Calculated properties

crystal & system & method & remark & Bader charge on O in the ground state [e] & q$_{Bader}$(O) with the core hole (hole charge included) [e] \\
\hline
HfO$_{2}$(001) (monoclinic, fluorinated, bridging F: 7.6 nm⁻²) & surface O atom (bonded to 2 Hf, and to Si of the adsorbate; 0.1 Å below the adsorbate-free surface's top heavy atom) beside reacted trisilylamine (split into H6NSi2 (on Hf) and SiH3 (on O)), surface coverage 0.95 nm⁻² & r2SCAN on r2SCAN+rVV10 geometries & one of several forms of this termination; the surface is metastable, as it has a lower form; other products may be lower & -1.49 & -0.88 \\